Within r2SCAN shifted to the HSE06 gap, Gd3InO6 (Cmc21) is found to have a lowest photon energy with direct absorption coefficient α_dir ≥ 1 μm⁻¹ of 4.25 eV, a computed energy difference ΔE (absorption onset minus band gap) of 0.24 eV, a lowest photon energy with direct absorption coefficient α_dir ≥ 10 μm⁻¹ of 4.88 eV, a direct absorption coefficient at 589 nm of 0.00 per μm and an ideal solar conversion efficiency of a 0.5 micron thick PV cell without phonon-assisted absorption of 0.0 %.

RaSi6N8 (Imm2) was studied in r²SCAN, where its Si–N nearest-neighbor distance equals 1.66 Å and its Ra–N nearest-neighbor distance equals 2.84 Å.